First-principles data

GGA-PBEsol gives Ba2I6RbTl in No. 146 a second-order elastic constant C33 of 12.21 GPa, a second-order elastic constant C44 of 3.39 GPa, a νH of 0.402, a polycrystalline P-wave velocity of 1.943 km/s, a S-wave velocity of the polycrystalline material of 0.787 km/s and a Debye temperature from elastic constants of 71.50 K. GGA-PBEsol gives In6P3NSb2 in P3m1 a second-order elastic constant C33 of 115.1 GPa, a second-order elastic constant C44 of 21.34 GPa, a νH of 0.326, an empirically estimated Vickers hardness of 3.491 GPa, a polycrystalline P-wave velocity of 4.052 km/s and a S-wave velocity of the polycrystalline material of 2.061 km/s. GGA-PBEsol gives Hf2Nb2Ga in I4/mmm a second-order elastic constant C33 of 185.6 GPa, a second-order elastic constant C44 of 58.22 GPa, a Drude plasma energy ħω_p averaged over directions of 5.061 eV, a bare in-plane plasma frequency ωp,ab of 5.763 eV, a c-axis unscreened plasma energy of 3.227 eV and a ρ × λ (directional average) of 8.912 10⁻¹⁶ Ω m². GGA-PBEsol predicts that CdAl2O4 in P-42m has a second-order elastic constant C33 of 171.2 GPa, a second-order elastic constant C44 of 33.70 GPa and a νH of 0.346. GGA-PBEsol predicts that GaO2STi4 in No. 187 has a second-order elastic constant C33 of 288.3 GPa, a second-order elastic constant C44 of 119.8 GPa, a νH of 0.290, a polycrystalline P-wave velocity of 7.255 km/s, a S-wave velocity of the polycrystalline material of 3.942 km/s and a Debye temperature from elastic constants of 570.1 K. GGA-PBEsol predicts that Cd3S4Sn in No. 123 has a second-order elastic constant C33 of 144.4 GPa, a second-order elastic constant C44 of 28.42 GPa, a νH of 0.312, a polycrystalline P-wave velocity of 4.518 km/s, a S-wave velocity of the polycrystalline material of 2.363 km/s and a Debye temperature from elastic constants of 286.8 K. r²SCAN gives Ti3GaN in P4/mbm a second-order elastic constant C33 of 229.0 GPa, a second-order elastic constant C44 of 44.39 GPa, a νH of 0.335, a polycrystalline P-wave velocity of 6.885 km/s, a S-wave velocity of the polycrystalline material of 3.433 km/s and a Debye temperature from elastic constants of 479.7 K. GGA-PBEsol gives PdZr8 in No. 139 a second-order elastic constant C33 of 125.1 GPa, a second-order elastic constant C44 of 32.77 GPa, a νH of 0.393, a polycrystalline P-wave velocity of 4.325 km/s, a S-wave velocity of the polycrystalline material of 1.816 km/s and a Debye temperature from elastic constants of 221.9 K. HSE gives Rh2PtCuAl4 in R-3m a second-order elastic constant C33 of 337.2 GPa, a second-order elastic constant C44 of 60.88 GPa, a νH of 0.324, a polycrystalline P-wave velocity of 5.724 km/s, a S-wave velocity of the polycrystalline material of 2.921 km/s and a Debye temperature from elastic constants of 410.3 K. GGA-PBEsol gives CoCu3Ti4 in No. 99 a second-order elastic constant C33 of 191.0 GPa, a second-order elastic constant C44 of 92.95 GPa, a νH of 0.321, a polycrystalline P-wave velocity of 5.882 km/s, a S-wave velocity of the polycrystalline material of 3.022 km/s and a Debye temperature from elastic constants of 422.6 K. WC gives BaN2Ti in No. 129 a second-order elastic constant C33 of 144.6 GPa, a second-order elastic constant C44 of 36.46 GPa, a νH of 0.310, a polycrystalline P-wave velocity of 5.691 km/s, a S-wave velocity of the polycrystalline material of 2.985 km/s and a Debye temperature from elastic constants of 397.2 K. GGA-PBEsol gives Al5RhTi in No. 123 a second-order elastic constant C33 of 221.0 GPa, a second-order elastic constant C44 of 72.11 GPa, a νH of 0.262, a polycrystalline P-wave velocity of 7.071 km/s, a S-wave velocity of the polycrystalline material of 4.016 km/s and a Debye temperature from elastic constants of 529.0 K. GGA-PBEsol predicts that GaLa3Zn2 in No. 123 has a second-order elastic constant C33 of 74.55 GPa, a second-order elastic constant C44 of 35.97 GPa, a Drude plasma energy ħω_p averaged over directions of 4.295 eV, a bare in-plane plasma frequency ωp,ab of 4.281 eV, a c-axis unscreened plasma energy of 4.322 eV and a ρ × λ (directional average) of 12.59 10⁻¹⁶ Ω m². GGA-PBEsol gives Mg2STe in No. 156 a second-order elastic constant C33 of 64.71 GPa, a second-order elastic constant C44 of 11.99 GPa, a νH of 0.358, a polycrystalline P-wave velocity of 4.443 km/s, a S-wave velocity of the polycrystalline material of 2.091 km/s and a Debye temperature from elastic constants of 232.2 K. GGA-PBEsol predicts that Ag4CuSi in No. 123 has a second-order elastic constant C33 of 130.7 GPa, a second-order elastic constant C44 of 19.08 GPa, a Drude plasma energy ħω_p averaged over directions of 6.610 eV, a bare in-plane plasma frequency ωp,ab of 6.802 eV, a c-axis unscreened plasma energy of 6.207 eV and a ρ × λ (directional average) of 10.57 10⁻¹⁶ Ω m². GGA-PBEsol predicts that Zr2PdNi3Al2 in P3m1 has a second-order elastic constant C33 of 250.3 GPa, a second-order elastic constant C44 of 56.83 GPa, a νH of 0.334, a polycrystalline P-wave velocity of 5.789 km/s, a S-wave velocity of the polycrystalline material of 2.892 km/s and a Debye temperature from elastic constants of 392.5 K.